KNaWO2F4 in P4/nmm; r²SCAN; net magnetic moment: 0.00 μB per atom